Q: What does DFT (r2SCAN) give for B2BaC2 (I4/mcm, #140)?
A: The calculated direct band gap is 0.29 eV.